DFT results

(001) germanium with a nitrided GeO₂ dielectric, added F atom (bonded to 1 Ge at 1.75 Å; 0.3 Å into the Ge from the interface) at a Ge dangling bond (backed by three Ge) with added F (charge 0; 0.7 Å into the Ge from the interface) in a stack by HSE06 (remark: one small model of the interface) → ground-state intrinsic atomic orbital charge q_IAO of F -0.52 e
SiO₂/Si₀.₂₅Ge₀.₇₅(001) with the substrate at its relaxed lattice constant, added F atom (bonded to 1 Ge at 1.76 Å; 0.2 Å into the amorphous SiO2 from the interface) at a Ge dangling bond (backed by two Si and one Ge) with added F (charge 0; 0.6 Å into the Si0.25Ge0.75 from the interface) in a stack by HSE06 (remark: one small model of the interface; the alloy is an ordered stand-in) → ground-state intrinsic atomic orbital charge q_IAO of F -0.53 e
amorphous Al₂O₃ film on amorphous InGaZnO₄, added F atom (bonded to 1 Zn at 2.02 Å and 1 In at 2.12 Å with an angle of 100°; 6.0 Å into the amorphous InGaZnO4 from the interface) at an O vacancy with added F (charge +1; 6.0 Å into the amorphous InGaZnO4 from the interface) in a stack by HSE06 (remark: one small model of the interface; includes a wider rearrangement of the stack) → ground-state intrinsic atomic orbital charge q_IAO of F -0.61 e
Al2O3 on Ge(001), added F atom (bonded to 1 Al at 1.92 Å and 1 Ge at 2.02 Å with an angle of 126°; 0.4 Å into the amorphous Al2O3 from the interface) at a Ge dangling bond (backed by three Ge) with added F (charge 0; 0.1 Å into the amorphous Al2O3 from the interface) in a stack by HSE06 (remark: one small model of the interface; includes a wider rearrangement of the stack) → ground-state intrinsic atomic orbital charge q_IAO of F -0.53 e